Calculated properties

Au2AgIn2Sn [P-4m2, #115], Ge_Sn center, 1/4 substitution / PET-OMat-S (machine-learned potential) / substitution energy 0.48 eV